When a two-dimensional (2D) nanosheet of GeTe (biaxial strain ε∥ = +1.5%) is calculated with SCAN, the theoretical Eg is 0.76 eV.
When KBS2 (No. 8) (under 5 GPa pressure) is calculated with GGA-PBE (remark: doubtful: it relaxed to a cell whose proportions differ from the given one's by over 8%), the theoretical Eg is 0.20 eV.
When AlB3N4 (No. 44) is calculated with HSE06@PBE, the theoretical Eg is 3.92 eV.
In experiments on unstrained Ti2O3 (α, R-3c), the band gap is 0.1 eV (approximate value). We ran rVV10 on corundum-type Ti2O3 (R-3c) (+1% uniaxial strain along [0001]) and found that its theoretical Eg is 0.00 eV.
We ran LDA on Zn2SSe (P-4m2) (-1.2% uniaxial strain along [001]) and found that its theoretical Eg is 1.56 eV.
When BaTaO3 (No. 221) is calculated with PW91, the theoretical Eg is 0.00 eV.
We ran HSE06 on BaSr2Hf3O9 (No. 164) and found that its theoretical Eg is 5.24 eV.
When ordered GeS1.25Te0.25Se0.5 (No. 8) is calculated with GGA-PBE, the theoretical Eg is 0.00 eV.